{"compound": "the gas-phase dissociative ionization e⁻ + SiCl(NH2)3 → Si(NH2)3 + Cl⁺ + 2 e⁻", "method": "B2GP-PLYP-D3(BJ)//ωB97X-D3(BJ)", "remark": "not checked against measurements", "thermodynamic threshold (T = 0 K) [eV]": 17.94}
{"compound": "gas-phase dissociative electron attachment e⁻ + PMe2Ph → PMePh + CH3⁻", "method": "PBE0-D3(BJ)//ωB97X-D3(BJ)", "remark": "not checked against measurements", "thermodynamic threshold (T = 0 K) [eV]": 2.93}
{"compound": "gas-phase electron-impact dissociative ionization NbF₅(CO) + e⁻ → CO⁺ + NbF₅ + 2e⁻", "method": "r²SCAN-D4//ωB97X-D3(BJ)", "remark": "not checked against measurements", "thermodynamic threshold (T = 0 K) [eV]": 14.17}
{"compound": "gas-phase dissociative ionization e⁻ + SeMe(SH) → SeMe⁺ + SH + 2 e⁻", "method": "CCSD(T)//ωB97X-D3(BJ)", "remark": "not checked against measurements", "thermodynamic threshold (T = 0 K) [eV]": 11.22}